Q: What does DFT-LDA give for Ba4S3O (space group Pm-3m) (remark: doubtful: the cell and its end members may not have kept one structure)?
A: The ΔE_mix vs. Fm-3m BaS and Fm-3m BaO is 148.5 meV per atom.